DFT results

compound; symmetry; theory; density [g/cm³]; energy above competing phases [meV/atom]
Cs2NaMnCl6; I4/mmm, no. 139; r²SCAN+U; 3.29; 2